## amorphous In2O3, O atom (bonded to 4 In; 3.62 Å from the defect) at interstitial H (charge -1; as H on metal; nearest metals In at 1.9 Å, In at 2.1 Å, In at 2.9 Å, In at 3.3 Å and In at 3.4 Å)
LAK on r2SCAN geometries results
remark: such values missed their lab check; a learned potential made the glass; usually not the lowest form at this charge
electric quadrupole coupling constant C_Q of the O-17 nucleus: 2.66 MHz